First-principles data

* monoclinic Pd$_{5}$Se$_{4}$(001) surface (space group No. 14), 10.8 Å thick film: optB88-vdW workfunction 5.3 eV